Calculated properties

- (2×1)-reconstructed Si(001) slab with the remaining surface sites capped by H atoms, reaction SnH3* + H* → SnH2* + H2(g) (elimination from an adsorbed fragment; the group's H leaves with the other site's H) at the two atoms of one dimer (Ge-SnH3 and Ge-H), 2.36 nm² supercell: transition-state theory on RPBE//r2SCAN+rVV10 (remark: not checked against measurements) log_10 of the elementary rate constant k in s⁻¹ for passage over the barrier at T = 400 °C 3.1, log_10 of the elementary rate constant k in s⁻¹ for passage over the barrier at T = 600 °C 5.6, log_10 of the elementary rate constant k in s⁻¹ for passage over the barrier at T = 800 °C 7.2, log_10 of the elementary rate constant k in s⁻¹ for passage over the barrier at T = 1000 °C 8.3
- otherwise clean Si(001)-2×1, strained by −3.0% in its plane, reaction H* + H* → H2(g) (recombinative desorption) at the two atoms of one dimer (Si-H and Si-H), 2.22 nm² cell: transition-state theory on r2SCAN+rVV10 (remark: this method missed its lab check on barriers) log10 of the rate coefficient for crossing the barrier, in s⁻¹, at 400 °C -4.4, log10 of the rate coefficient for crossing the barrier, in s⁻¹, at 600 °C -0.3, log10 of the rate coefficient for crossing the barrier, in s⁻¹, at 800 °C 2.3, log10 of the rate coefficient for crossing the barrier, in s⁻¹, at 1000 °C 4.1